Computed values

| compound | space group | functional | a-axis lattice constant [Å] | unit cell dimension b [Å] | cell parameter along the c axis [Å] |
|---|---|---|---|---|---|
| ZrGe$_{2}$Si$_{3}$N$_{8}$ | #44 | r2SCAN | 5.743 | 5.822 | 8.181 |